Calculated properties

compound, case, method, remark, core-level Hf 4f binding-energy shift (relative to the same atom without the defect) [eV]
amorphous SiO₂ with an orthorhombic Hf₀.₅Zr₀.₅O₂(100) overlayer, Hf atom (bonded to 6 O at 1.97 to 2.70 Å and 1 N at 2.05 Å; bonded to the added N; 1.3 Å into the orthorhombic Hf0.5Zr0.5O2 from the interface) at an O vacancy with added N (charge -1; 0.3 Å into the orthorhombic Hf0.5Zr0.5O2 from the interface) in a stack, r²SCAN ΔSCF on HSE06 geometries, atoms' shifts narrowly missed their lab check; one small model of the interface; the alloy is an ordered stand-in; the frozen core made Hf's shifts 21% too large in test molecules, -0.76
monolayer WSe₂ capped with amorphous HfO₂, Hf atom (bonded to 6 O at 1.97 to 2.25 Å and 1 F at 2.13 Å; bonded to the added F; 2.3 Å into the amorphous HfO2 from the interface) at an O dangling bond (backed by two Hf) with F in place of the O (charge 0; 1.4 Å into the amorphous HfO2 from the interface) in a stack, HSE06 ΔSCF on HSE06+D3(BJ) geometries, atoms' shifts narrowly missed their lab check; one small model of the interface; the frozen core made Hf's shifts 21% too large in test molecules, 0.15